Calculated properties

[r2SCAN meta-GGA] a-InGaZnO (In:Ga:Zn = 1:4:1), O atom (bonded to 1 In and 2 Ga; 3.72 Å from the defect) at an O vacancy (charge 0; the missing O was bonded to 1 In and 3 Ga; nearest metals Ga at 1.5 Å, Ga at 2.0 Å, Ga at 2.4 Å, In at 2.5 Å and Ga at 3.2 Å) (remark: such values missed their lab check; a learned potential made the glass): ¹⁷O quadrupolar coupling constant C_Q = -6.13 MHz, EFG asymmetry parameter η = 0.85